PBE gives a substitutional Zn dopant in iridium (1 out of 27) a substitutional energy of 0.23 eV. WC predicts that a Si substitutional on Ga in YTi2Ga4 [I4/mmm, No. 139] (doped with 25% silicon) has a density of states within about 0.4 eV of the Fermi energy of 0.699 states/eV per atom.